Within PBE0-D3(BJ), gaseous AsCl3 is found to have an As-L bond length (L bound through Cl) of 2.168 Å, an intrinsic atomic orbital partial charge on the central arsenic of 0.81 e and a Q_Bader of the central As of 1.39 e.

Within ωB97X-D3(BJ), gaseous AsClBr⁺ (singlet, cation of: bromochloroarsenic) is found to have an arsenic–chlorine distance of 2.065 Å, an arsenic–bromine distance of 2.204 Å and a Br–As–Cl interatomic angle of 103 °.